Calculated properties

| crystal | space group | theory | remark | enthalpy of mixing ΔH_mix from the R3̄ end members BiI₃ and SbI₃ [meV/atom] |
|---|---|---|---|---|
| Bi3SbI12 | R3 | hybrid DFT (HSE06) | doubtful: it includes the strain energy of another functional's geometry | 0.470 |
| BiSb₃I₁₂ | R3, #146 | PBE+D3(BJ) | - | 0.363 |
| BiSbI₆ | R3, #146 | PBEsol+D3(BJ) | doubtful: it includes the strain energy of another functional's geometry | -0.065 |